Formula; Symmetry; Case; Method; Longitudinal modulus, as AMSET was given it [GPa]
Bi4Te3S3; R3m; temperature: 600, bands: hse06, carriers: holes, doping: 19; strained cells' stresses (r2SCAN+rVV10); 58
trigonal CdMg5O6; P-3m1; temperature: 900, bands: hse06, carriers: electrons, doping: 19; strained cells' stresses (r2SCAN); 307
monoclinic AgBi2ClSe3; P21/m; -; strained cells' stresses (r2SCAN+rVV10); 75
tetragonal AgCdCuSe4Si; I-4; -; strained cells' stresses (r2SCAN); 88
orthorhombic BaCuS3Sc; Cmcm; -; strained cells' stresses (r2SCAN); 117
tetragonal LaRbSe4; P4/nbm; -; strained cells' stresses (r2SCAN); 57
hexagonal yttrium oxysulphide; P-3m1; -; strained cells' stresses (r2SCAN+rVV10); 226
orthorhombic CaO7P2Pd; Imma; -; strained cells' stresses (r2SCAN); 133
tetragonal BaP2Si; I-42d; temperature: 600, bands: hse06, carriers: holes, doping: 19; strained cells' stresses (r2SCAN); 100
rock-salt MgS; Fm-3m; -; strained cells' stresses (r2SCAN+rVV10); 160
orthorhombic Cd2MgSe3; Cmc21; temperature: 600, bands: hse06, carriers: electrons, doping: 19; strained cells' stresses (r2SCAN+rVV10); 72
tetragonal AgIn5Se8; P-42m; -; strained cells' stresses (r2SCAN+rVV10); 54
CdGeN2; Pna21; -; strained cells' stresses (r2SCAN+rVV10); 266
monoclinic Hg3Te4Tl2; C2/c; -; strained cells' stresses (r2SCAN+rVV10); 42
monoclinic Ag2GeMgS4; Pc; temperature: 600, bands: hse06, carriers: electrons, doping: 19; strained cells' stresses (r2SCAN); 81
tetragonal AgInS4Zn2; I-4; temperature: 600, bands: hse06, carriers: electrons, doping: 19; strained cells' stresses (r2SCAN); 102
orthorhombic Cs2PtS2; Immm; -; strained cells' stresses (r2SCAN+rVV10); 65
Rb2ZnSnTe4; I-42m; -; strained cells' stresses (r2SCAN+rVV10); 39
triclinic As2OS2; P-1; -; strained cells' stresses (r2SCAN+rVV10); 40
KPb; I41/acd; -; strained cells' stresses (r2SCAN); 24
RuGa2; Fddd; -; strained cells' stresses (r2SCAN+rVV10); 324
orthorhombic AsAuNa2; Cmcm; -; strained cells' stresses (r2SCAN); 57
monoclinic CuGaSTe; Cc; temperature: 600, bands: hse06, carriers: electrons, doping: 19; strained cells' stresses (r2SCAN+rVV10); 115
wakefieldite (yttrium orthovanadate); -; -; strained cells' stresses (r2SCAN); 210
SrTiN2; P4/nmm; -; strained cells' stresses (r2SCAN); 206
monoclinic P8Sr5; C2/m; -; strained cells' stresses (r2SCAN); 94
tetragonal Ga4GeSb2Te; I-4; temperature: 900, bands: hse06, carriers: electrons, doping: 19; strained cells' stresses (r2SCAN+rVV10); 101
tetragonal Ag2CdSiTe4; I-4; -; strained cells' stresses (r2SCAN+rVV10); 66
orthorhombic CsN2P; Cmce; temperature: 600, bands: hse06, carriers: holes, doping: 19; strained cells' stresses (r2SCAN); 56
tetragonal BPSi2; I-42d; -; strained cells' stresses (r2SCAN); 266
Sb4Te3S3; R3m; -; strained cells' stresses (r2SCAN+D4); 53
monoclinic PSbSnZn; Cc; -; strained cells' stresses (r2SCAN+rVV10); 107